Simulation summary

4H-SiC, Ir(i), 4H polytype, charge +2, spin 1/2, about Cs symmetry, nucleus: Ir with 6 C at 2.17 to 2.36 Å and 5 Si at 2.18 to 2.63 Å, part of the defect and with the most spin
functional: HSE06
remark: transition-metal guests' couplings missed their lab check; this charge is never the stable one; sensitive to the k-mesh; much of the isotropic part may be the PAW potential's error; the PAW potential made test molecules' isotropic parts too large; the orbital term is left out, and may be large; the isotropic part lacks core polarization; in a test radical the isotropic part was over 25% off the all-electron value
principal ¹⁹³Ir hyperfine value (smallest in size): -16.9 MHz
principal ¹⁹³Ir hyperfine value (middle in size): -61.6 MHz
principal ¹⁹³Ir hyperfine value (largest in size): -63.1 MHz